First-principles data

Q: What does rev-vdW-DF2//r²SCAN+rVV10 give for the reaction Sn(acnac)* + F* + Hacnac(g) → Sn(acnac)2* + HF(g) (acnac = 4-iminopent-2-en-2-olate) at a top Sn atom (originally bonded to 6 F) on SnF4(001) (1.65 nm² cell) (remark: not checked against measurements)?
A: The reaction energy for uptake of the ligand is -0.36 eV.

Q: What does r²SCAN+rVV10 give for the reaction Hf(OCH3)3* + F* + Si(CH3)3(OCH3)(g) → Hf(OCH3)4* + SiF(CH3)3(g) at a top Hf atom (originally bonded to 6 F; already out on the surface, 6.3 Å from its lattice site) on surface-fluorinated monoclinic HfO2(-111) (F coverage: 18.3 atoms/nm²) (surface: rebuilt, cell area: 1.31 nm²) (remark: not checked against measurements; includes a rearrangement of the surface; the surface has many rebuilt forms, and lower ones may exist; the surface is metastable, as it has a lower form)?
A: The reaction energy for uptake of the ligand is -0.33 eV.

Q: What does rev-vdW-DF2//r²SCAN+rVV10 give for the reaction Al(CF3COO)* + F* + CF3COOH(g) → Al(CF3COO)2* + HF(g) at a top Al atom (originally bonded to 3 O and 3 F) on fluorine-passivated α-Al2O3(0001) with 15.3 fluorine atoms per nm² (1.37 nm² slab cell) (remark: not checked against measurements; a state may be metastable)?
A: The reaction energy for uptake of the ligand is 1.01 eV.

Q: What does RPBE//r²SCAN+rVV10 give for the reaction Al(CO)* + CO(g) → Al(CO)2* at a top Al atom (originally bonded to 6 F) on six-coordinate site of α-AlF3(01-12) (1.92 nm² slab cell) (remark: not checked against measurements; a state may be metastable)?
A: The reaction energy for uptake of the ligand is 2.30 eV.

Q: What does rev-vdW-DF2//r²SCAN+rVV10 give for the reaction ZrBr2* + F* + SiBr4(g) → ZrBr3* + SiFBr3(g) at a top Zr atom (originally bonded to 6 F) on amorphous ZrF4 (1.39 nm² cell) (remark: not checked against measurements; a state may be metastable; one site of one small amorphous model)?
A: The reaction energy for uptake of the ligand is 0.33 eV.

Task: estimate the r²SCAN+rVV10 result for the reaction Ga* + F* + Si(CH3)3(OCH3)(g) → Ga(OCH3)* + SiF(CH3)3(g) at a top Ga atom (originally bonded to 6 F) on GaF3(01-12) at its sixfold site (2.01 nm² cell) (remark: not checked against measurements; a state may be metastable).
Answer: reaction energy for uptake of the ligand -0.77 eV

Task: estimate the rev-vdW-DF2//r²SCAN+rVV10 result for the reaction Cd* + F* + CH3OH(g) → Cd(OCH3)* + HF(g) at a top Cd atom (originally bonded to 7 F) on CdF2(111) (1.50 nm² cell) (remark: not checked against measurements; a state may be metastable).
Answer: reaction energy for uptake of the ligand 0.20 eV

Task: estimate the HSE06-D3(BJ)//r²SCAN+rVV10 result for the reaction Fe(acac)* + F* + Sn(acac)2(g) → Fe(acac)2* + SnF(acac)(g) at a top Fe atom (originally bonded to 5 F) on five-coordinate site of FeF3(01-12) (1.33 nm² slab cell) (remark: not checked against measurements; a state may be metastable; crowded by its periodic images).
Answer: reaction energy for uptake of the ligand 0.27 eV

Task: estimate the HSE06-D3(BJ)//r²SCAN+rVV10 result for the reaction Sc* + F* + CH3COOH(g) → Sc(CH3COO)* + HF(g) at a top Sc atom (originally bonded to 5 F) on five-coordinate site of ScF3(100) (1.62 nm² slab cell) (remark: not checked against measurements; includes a rearrangement of the surface).
Answer: reaction energy for uptake of the ligand -0.83 eV